compound & space group & system & theory & remark & highest thermodynamically stable charge state [e] & q$_{min}$ (lowest stable charge state) [e] \\
\hline
zinc-blende InAs & F$\bar{4}$3m & carbon interstitial & DD-RSH-CAM & a lower state may be missing; a further charge may be stable; this method missed its lab check & 1 & 0.00 \\
3C-SiC & - & chromium substituting for carbon & r2SCAN with HSE06 band edges & this method missed its lab check & 3 & 0.00 \\
cristobalite-like GeSe$_2$ & I$\bar{4}$2d & magnesium interstitial & DD-RSH-CAM & a further charge may be stable; a lower state may be missing; this method missed its lab check & 2 & 0.00 \\
zinc-blende GaSb & F$\bar{4}$3m & cobalt substituting for gallium & DD-RSH-CAM & a further charge may be stable; this method missed its lab check & 0.00 & -1 \\
ferroelectric LiTaO$_3$ & - & yttrium substituting for tantalum & HSE06 & - & 4 & -2 \\
wurtzite AlN & - & zinc substituting for aluminum & r2SCAN with HSE06 band edges & a further charge may be stable; this method missed its lab check & 0.00 & -1 \\
Al$_7$BN$_8$ & Cm & carbon interstitial, an ordered alloy & r2SCAN with HSE06 band edges & a lower state may be missing; a further charge may be stable & 4 & -2 \\
tetragonal PbTiO3 & P4mm & As on O's site, on the 1b site with 1 Ti neighbours at a mean 1.76 Å & r2SCAN with HSE06 band edges & a further charge may be stable; this method missed its lab check & 5 & -1 \\